DFT results

Within vdW-DF2, scandium indium gallium nitride (ScIn3GaN5) in Imm2 is found to have a hole effective mass mh* harmonically averaged over directions of 0.633 m_0.